Computed values

RPBE + Boltzmann transport predicts that face-centered cubic elemental lithium has a λ_mfp at 295 K, from ρλ/ρ_e-ph of 10.6 nm and a current-weighted electron mean free path at 295 K of 11.4 nm.